We ran optB88-vdW//PBE0-D3(BJ) on the gas-phase reaction CoI2 → Co + I2 (remark: not checked against measurements; spin-orbit coupling is treated only roughly) and found that its ΔH<sub>rxn</sub> at 298 K is 385.9 kJ/mol.